compound; system; theory; Bader charge of Sc [e]; Hirshfeld spin population of Sc, N↑ − N↓ [μ_B]; M_tot [μ_B]; shortest Sc–Te interatomic distance [Å]
isolated Sc atom on defective free-standing ML 1H-MoTe2 (one V_Te, upper Te sublayer); relaxed adsorption configuration, approached from below; r2SCAN+rVV10; 1.22; 1.02; 1; 2.76